Simulation summary

With DFT (r2SCAN), we obtain for Al2Cu [P4/mmm] a lowest zone-center optical phonon frequency (negative if imaginary) of 150.2 cm⁻¹.

Calculations on marcasite-type osmium diantimonide with DFT (PBEsol) yield a lowest zone-center optical phonon frequency (negative if imaginary) of 92.89 cm⁻¹.

Calculations on Pb3Hg2S5 [C2/m] with MACE-MPA-0 (machine-learned potential) yield a lowest zone-center optical phonon frequency (negative if imaginary) of -102.0 cm⁻¹.

With RPBE, we obtain for ordered Mg0.5Cd0.5Se [R3m] a lowest zone-center optical phonon frequency (negative if imaginary) of 51.18 cm⁻¹.

With PET-MAD-S 1.6 (machine-learned potential), we obtain for NaCuSnN2 [P-4m2] a lowest zone-center optical phonon frequency (negative if imaginary) of 33.98 cm⁻¹.

Calculations on ScIn2GaO6 [R3] (-1.2% biaxial strain in the (0001) plane) with DFT (PBE) yield a lowest zone-center optical phonon frequency (negative if imaginary) of 128.8 cm⁻¹.

With PW91, we obtain for GaAlSbBi [P3m1] a lowest zone-center optical phonon frequency (negative if imaginary) of 34.80 cm⁻¹.

Calculations on SiGe2N4 [I-42d] (-1.5% equibiaxial strain in (001)) with DFT (PBEsol) yield a lowest zone-center optical phonon frequency (negative if imaginary) of 165.5 cm⁻¹, an average high-frequency dielectric constant of 5.313, a zero-frequency electronic refractive index (directional average) of 2.305 and a Δn (n_e − n_o) of 0.021.

With DFT (PBEsol), we obtain for TeSe5 [P1] a lowest zone-center optical phonon frequency (negative if imaginary) of 58.18 cm⁻¹.

Calculations on AsGaB2N4 [Pm] with MACE-MPA-0 (machine-learned potential) yield a lowest zone-center optical phonon frequency (negative if imaginary) of 138.4 cm⁻¹.

With DFT (r2SCAN), we obtain for Fe3Si (triiron silicide) [Fm-3m] (remark: doubtful) a lowest zone-center optical phonon frequency (negative if imaginary) of 238.0 cm⁻¹.

Calculations on ScPS4 (scandium thiophosphate) [I-4] with DFT-LDA yield a lowest zone-center optical phonon frequency (negative if imaginary) of 88.17 cm⁻¹, an average high-frequency dielectric constant of 8.505 and a zero-frequency electronic refractive index (directional average) of 2.916.